Compound, Space group, System, Theory, Remark, Result
monoclinic Li4VO4F, "Cc, monoclinic", -, PBE+U, -, formation energy -2.63 eV/atom
tetragonal SrCaTi2O6, "P4mm, tetragonal", "+3.6% (001) biaxial strain, out-of-plane dimension fixed", PBEsol, doubtful, electron effective mass 0.67 mₑ